Simulation summary

hexagonal In$_2$Ca (P6$_3$/mmc), -2.4% biaxial strain in the (0001) plane
functional: DFT-PBEsol
computed band gap E$_g$: 0.00 eV

HfTiO4 (Pmc21), -0.75% biaxial strain in the (100) plane
functional: DFT (r2SCAN)
volume: 18.2 Å³/atom